Calculated properties

compound  symmetry  method  surface formation energy [J/m²]
orthorhombic Be2CdS3 (010)  Cmc21, No. 36  r²SCAN+rVV10  0.7
tetragonal MnLiSe2 (112)  I-42d, No. 122  r2SCAN meta-GGA  0.4
tetragonal Ru4TiSi5 (100)  P4/mmm, No. 123  r2SCAN meta-GGA  2.1
hexagonal Ir3Co2 (0001)  P63/mmc, No. 194  r2SCAN meta-GGA  1.9